crystal; space group; system; theory; remark; result
OH⁻-mediated Al–N bond scission in the AlN model cluster AlF2(H2O)-NHAl(OH)2(H2O) in water; -; hydrolysis in 1 M etchant with 3 extra explicit solvent waters; LC-ωPBE-D3(BJ)/SMD//B3LYP-D4; "this method missed its lab check; the change with temperature is unreliable; the metal has fewer neighbors than in many solids, so may react far more easily than its film; the metal may hold too few waters; ωB97M-V's barriers on metals are below measured ones; forms with a further bridge, which can be much lower, were left out"; log10 of the per-bond transition state theory rate in s⁻¹ at 80 °C in 1 M etchant 6.8
gallium nitride GaN; -; aluminum-vacancy pair (Al_{Ga}–V_{N}), total magnetization (μB): 0 for q = +3, 1 for q = +2; HSE06; "one charge is never the lowest (negative U); the pair isn't bound at some charges; such energies were too low in their lab check"; "vertical PL energy, conduction band electron captured by the defect at q = +3 1.55 eV; vertical absorption energy for exciting a valence band electron to the defect at charge +3 1.66 eV"
MoP; P-6m2; F trapped at a vacancy of P, F next to 6 Mo and 1 P; RPBE on rescaled r2SCAN geometries; not checked against measurements; "ZPE-uncorrected E_bind(F_i–vacancy) with attraction taken as positive 2.86 eV; trapping energy of interstitial fluorine at the vacancy (positive if trapping is favourable, including r2SCAN zero-point energy) 2.90 eV"
polar Pca2₁ phase of HfO2 with 3.12 cat.% Mg and 3.12 cat.% Mo; -; stress-free, Hf30MgMoO64 SQS supercell, one configuration; r2SCAN+rVV10; -; "mean q_B(Mg) 1.78 e; mean q_B(Hf) 2.73 e; mean q_B(Mo) 2.85 e; mean q_B(O) -1.35 e"
bond scission in AlH(CH3)2* to give AlH(CH3)* and CH3* on Al-terminated Al3Ti(110) with a pre-existing I adlayer of 6.4 atoms per nm²; -; in-plane cell area 1.4 nm²; optB88-vdW//rev-vdW-DF2; "the same calculation in rev-vdW-DF2 missed its lab check on clean surfaces' barriers; the surface itself rearranges; the layer rearranges into a lower form than its reference; an adsorbed state may be short-lived; the layer has a lower arrangement that the search missed; counts from the reactant's rearranged layer"; energy barrier for the surface reaction from the adsorbed initial state 0.58 eV
gas-phase protolysis MoH2Cp2 + HN(CH3)2 → MoH(N(CH3)2)Cp2 + H2; -; -; ωB97X-D3(BJ); -; "r(Mo–N) for the bond formed in the first product 2.06 Å; Mayer bond index for the Mo-N bond formed in the first product 0.84; Hirshfeld charge of Mo in the first product 0.48 e; second-product H–H separation for the newly formed bond 0.76 Å; order of the new H–H bond in the second reaction product from Mayer analysis 1.00"
perovskite BaTiO3 with 2 Na substituting for Ba and 1 O vacancy per 8 formula units; -; lowest-energy ordering sampled, stress-free Pm structure; DD-PBE0 on r2SCAN+rVV10 geometries; not checked against measurements; calculated VBM–CBM gap 3.62 eV
amorphous Ga-Zn oxide (Ga:Zn = 1:2); -; "O atom (bonded to 2 Ga and 1 Zn; 2.82 Å from the defect) at interstitial H (charge -1; as H on metal; nearest metals Ga at 1.7 Å, Zn at 1.7 Å, Ga at 2.6 Å, Zn at 2.9 Å and Zn at 3.3 Å)"; HSE06 on r2SCAN geometries; "such values missed their lab check; a learned potential made the glass; usually not the lowest form at this charge; the sign means little, as η is near 1"; ¹⁷O C_Q 5.05 MHz
niobium carbide NbC; Fm-3m; substitutional lanthanum impurity at the niobium site (La_{Nb}), rich limits from the elemental reference phases or the onset of spontaneous vacancy formation, neglecting secondary compound phases; optB86b-vdW on r2SCAN geometries; "not checked against measurements; may not be converged with the cell's size"; "solution energy of La under Nb-rich conditions, relative to bulk La 2.73 eV; solution energy of La under C-rich conditions, relative to bulk La 2.60 eV"
amorphous indium zinc oxide with an atomic In:Zn ratio of 1:1; -; "In atom (with a share of the trapped electrons; neighbours O at 2.16, 2.18, 2.23, 2.24 and 2.25 Å; nearest metal Zn at 2.92 Å; 1.94 Å from the defect) at an O vacancy with one H 3.4 Å away (charge -1; as H on metal; the missing O was bonded to 3 In and 1 Zn; the metals nearest to the vacant site are Zn at 1.6 Å, In at 1.9 Å, In at 1.9 Å, In at 2.8 Å and In at 3.4 Å)"; r2SCAN; "a learned potential made the glass; it may ionize in a larger cell; metals trap two of the electrons, and in HSE06 such forms are almost never as stable as charge +1"; excess s-electron population in the atomic sphere over that of the same atom in the absence of the defect 0.06
reaction Si2Cl6* → 2 SiCl3* on Si-terminated IrSi(011) (axes b < a < c) precovered with 5.1 F per nm²; -; in-plane cell area 1.57 nm²; harmonic transition-state theory on optB88-vdW//rev-vdW-DF2; "the same calculation in rev-vdW-DF2 missed its lab check on clean surfaces' barriers; only an estimate, as no saddle converged; may be too fast, as any rise to the separated fragments isn't counted"; "log10 of the forward rate constant in s⁻¹ at 200 °C -13.0; log10 of the forward rate constant in s⁻¹ at 300 °C -8.5; log10 of the forward rate constant in s⁻¹ at 400 °C -5.4; log10 of the reactive sticking coefficient at 300 °C, neglecting site blocking by the layer -19.6"
short-circuited MIM structure (insulator: wurtzite ZnO(0001), electrodes: MoSi2(110)); -; 8 cation planes thick, tetragonal MoSi2 strained into registry with the film, abrupt monodomain; r2SCAN+rVV10; "not checked against measurements; the electrode is strained by up to 5.6%"; mid-film strain along the film normal, referenced to bulk with identical in-plane lattice constants 0.2 %
amorphous indium gallium oxide with an atomic In:Ga ratio of 1:5; -; O atom (neighbours Ga at 1.87 Å (which has 4 O), Ga at 1.89 Å (5 O), Ga at 1.99 Å (5 O)), defect-free, melt-quenched sample 5, broadened by 1 eV, energy scale aligned to the experimental peak of ZnO; r2SCAN with a full core hole; "such values missed their lab check; a learned potential made the glass"; "O K-edge absorption onset at a cross section of 0.25 Mb 532.60 eV; O K-edge XAS centroid (528–548 eV) 539.14 eV; energy of the 1st of 3 peaks in the oxygen K-edge X-ray absorption spectrum 534.4 eV; E_peak (O K-edge XAS, 2nd of 3 peaks) 539.4 eV; energy position of peak 3 of 3 in the O K-edge absorption spectrum 545.3 eV"
niobium silicide NbSi2; P6_222; substitutional zinc impurity at the silicon site (Zn_{Si}); optB86b-vdW on r2SCAN geometries; not checked against measurements; heat of solution of zinc (references: bulk Zn and bulk Si) 0.83 eV
aqueous [Hf(C6H5O3)(OH)3(H2O)] complex; -; "distorted octahedral, singlet, ligand bound by 1 carbonyl O and 1 phenolic O; ligand, in any protonation state: maltolate"; B3LYP-D4/C-PCM with no outer waters; -; "length of the O–H bond to the most positive H atom 0.971 Å; zero point energy E_ZP 425.0 kJ/mol; CN of Hf 6"
β-Si3N4; P63/m; Al on Si's site next to a vacancy of N, on the N site with 3 Si neighbours at a mean 1.73 Å, net spin 0 μB at charge 0 and 1 μB at charge -1; HISS; such values missed their lab check; "vertical PL energy, conduction band electron captured by the defect at q = 0 1.23 eV; E_abs for electron photoemission to the conduction band from q = -1 (vertical) 3.65 eV; classical (Franck-Condon) emission energy for radiative hole capture at charge -1 2.98 eV; vertical absorption energy for exciting a valence band electron to the defect at charge 0 5.40 eV"
α-cristobalite SiO2(101) with 4.9 single silanols per nm²; -; "band of the rock of CH3 bonded to Si (the 3rd highest in wavenumber of 3 such; one mode per cell) at the reacting site before the step O-SiMe3* + MgCp2 → O-Mg(C5H5)* + Si(C5H5)Me3 (earlier: SiMe3(NMe2) binds at O-H and loses NMe2 as HNMe2), 1.6 nm² cell"; rev-vdW-DF2; "such values missed their lab check in r2SCAN+rVV10; less sure, as it couples to atoms that were held"; harmonic wavenumber 659 cm-1
fluorinated bixbyite In2O3(111), with 10.1 F per nm²; -; etch step HF(g) → F (on 1 In) + H (on 1 O) (HF splitting its H-F bond, starting over In and O), 1.78 nm² cell; HSE06-D3(BJ)//r2SCAN+rVV10; "not checked against measurements; a higher saddle may lie on the way; the surface has many forms, and lower ones may exist"; "reaction barrier with respect to the adsorbed reactant 0.65 eV; transition state energy with respect to the separated reactants -0.34 eV; reverse reaction barrier 0.14 eV"
Ge; -; substitutional tantalum (Ta_{Ge}), charge state +1, Ta relaxed off-center, resembling an interstitial–vacancy pair; HSE06; from a small supercell, whose images affect the defect strongly; "interatomic distance between Ta and the 5th through 6th closest of the germanium atoms adjacent to it or to its unrelaxed position 2.66 Å; Ta–Ge stretching force constant for the 5th to 6th nearest Ge among the neighbors of Ta and of its initial site 5.3 eV/Å²; interatomic distance between Ta and the 7th through 8th closest of the germanium atoms adjacent to it or to its unrelaxed position 3.04 Å; Ta–Ge stretching force constant for the 7th to 8th nearest Ge among the neighbors of Ta and of its initial site 1.6 eV/Å²; Ta–Ge distance (9th nearest Ge among the neighbors of Ta and of its original site) 3.06 Å; Ta–Ge stretching force constant for the 9th nearest Ge among the neighbors of Ta and of its initial site 1.4 eV/Å²"
adsorbate-free Al (111) facet; -; "surface Al atom (bonded to 8 Al, and to F of the adsorbate; 0.4 Å above the adsorbate-free surface's top heavy atom) beside reacted NF3 (split into N (on Al) and 3 × F (on Al)), surface coverage 0.91 nm⁻²"; r2SCAN ΔSCF on r2SCAN+rVV10 geometries; "its lab check passed, but had no case like this; other products may be lower"; "Al 2p3/2 binding energy (referenced to the Fermi level, calibrated to one measured line) 73.18 eV; Al 2p3/2 core-level shift with respect to the substrate line 0.53 eV; Al 2p3/2 BE shift from the substrate line (initial-state part only) 0.48 eV; final-state (screening) contribution to the Al 2p3/2 binding energy shift from the substrate line 0.05 eV"
interstitial O near the interface of amorphous Hf0.5Zr0.5O2 on amorphous SiO2; -; 4.0 Å into the amorphous Hf0.5Zr0.5O2 from interface 1, bonded to 3 Hf + 1 O at charge +2, bonded to 1 Hf + 1 Si at charge -2; TASK; "one site in one model; includes a wider rearrangement of the stack; the defect moves or rebonds away from this site; not converged with the cell's size; its depth differs with its charge; the same calculation in HSE06 missed its lab check"; "U_eff (q = 0) 1.49 eV; U_eff (q = -1) -0.12 eV"
Ni substituting for Co at the Σ5 (310)[001] symmetric tilt grain boundary in fluorite CoSi2; -; solute swapped for a Co atom 2.9 Å from the plane of the boundary, one per 0.89 nm² of boundary area; r2SCAN; not checked against measurements; impurity segregation energy with respect to a substitutional lattice site in bulk CoSi2 (negative if bound) 0.10 eV
surface step Al(C2H5)3* + CuCl* → Al(C2H5)3Cl* + Cu* on the Al/Cu-terminated (101) surface of θ-CuAl2; -; -; optB88-vdW//rev-vdW-DF2; this method puts whole depositions too far uphill; reaction energy relative to isolated adsorbed species, without coadsorbate interactions 0.09 eV
aqueous cleavage of the Ge-Ge bond of GeH2-Ge on an edge of a ten-atom cage cut from germanium and capped with H, as on a (100) face (a cluster model of germanium) by HF2⁻; -; with 3 extra water molecules treated explicitly, 1 mol L⁻¹ etchant, direct pathway involving no adduct; ωB97M-V/C-PCM//B3LYP-D4; "this method missed its lab check; the change with temperature is unreliable; rough, as its top isn't a saddle; ωB97M-V's barriers for Ge and SiGe are far above those from measured etch rates"; log10 of the per-bond transition state theory rate in s⁻¹ at 80 °C in 1 M etchant -9.3
reaction MoH2Cp2* → MoH2(cyclo[CCHCHCHCH])(Cp)* + H* on Mo(321) precovered with 10.8 NH per nm²; -; in-plane cell area 1.67 nm²; rev-vdW-DF2; "this method missed its lab check on clean surfaces' barriers; it binds differently on the clean surface"; transition-state energy relative to that on the clean surface, both referenced to the gas phase 4.63 eV
β-Ga2O3; -; lithium-tin pair (Li_{Ga}–Sn_{Ga}), charge 0, spin 1/2, on the Ga site with 6 O at a mean 2.00 Å and the Ga site with 6 O at a mean 2.00 Å, about C1 symmetry, nucleus: Ga with 4 O at 1.81 to 1.90 Å, 1.9 Å from the atom with the most spin; DD-PBE0 on HSE06 geometries; -; "e²qQ/h for ⁶⁹Ga 24.2 MHz; net unpaired spin inside the atomic Voronoi polyhedron -0.005 electrons"
TaB2; P6/mmm; Ni migration by the vacancy mechanism, on Ta's site, paired with a vacancy of Ta; RPBE on r2SCAN geometries; the same calculation in r2SCAN missed its lab check; diffusion activation energy at constant vacancy concentration 4.68 eV
bixbyite-phase Y2O3(111) after hydroxylation, with 3.1 OH/nm² in bridging positions; -; "surface Y atom (bonded to 5 O, and to N of the adsorbate; 1.3 Å below the adsorbate-free surface's top heavy atom; one of 2 alike) beside the adsorbed product of the step O-H* + Ti(NMe2)4 → O-Ti(NMe2)3* + HNMe2, surface coverage 0.52 nm⁻²"; HSE06 ΔSCF on r2SCAN+rVV10 geometries; "its lab check passed, but had no case like this; its calibration, in a metal, may not carry over; the product may have lower forms; less sure for a transition metal in a compound"; BE(Y 3d5/2) relative to E_vac of the surface prior to adsorption (single-line experimental calibration) 160.16 eV
polar Pca2₁ phase of Hf0.5Zr0.5O2 with 12.5 cat.% Y and compensating vacancies on 3.12% of O sites; -; epitaxially strained to the (001) plane of the polar phase at 0% biaxial strain, in its own lowest-energy orientation, single Hf14Zr14Y4O62 SQS; PBEsol; not checked against measurements; "short lattice constant of the pseudocubic cell 5.073 Å; intermediate pseudocubic lattice constant 5.119 Å; max(a_pc, b_pc, c_pc) 5.245 Å"
lone Au adatom on the hydroxylated α-Al2O3(0001) surface at a bridging-OH density of 15.3 nm⁻²; -; -; r2SCAN+rVV10; this method missed its lab check on barriers; "hopping diffusion barrier E_hop along the lowest-barrier direction 0.440 eV; hopping diffusion barrier along the second easiest direction 0.643 eV"
trivalent Si center back-bonded to two Si atoms and one O atom near the interface of Si(001)/SiO2/Hf0.5Zr0.5O2; -; 0.5 Å into the Si from interface 4, the lower (001) face of Si against SiO2, total charge 0, reaction: Si• + H2 → Si-H + H; RPBE; "one path at one site in one model; the same calculation in HSE06 missed its lab check"; reaction energy at infinite separation of reactants and products 1.09 eV
nickel silicide NiSi; Pnma; one I atom captured by the Ni monovacancy, I coordinated by 5 Ni and 4 Si, one Si displaced from its site onto the Ni sublattice, vacancy formation energy included, I referenced to I2 gas and removed Ni to elemental Ni; RPBE on rescaled r2SCAN geometries; not checked against measurements; "solution energy E_sol excluding zero-point energy 6.42 eV; dissolution energy with r2SCAN zero-point correction 6.44 eV"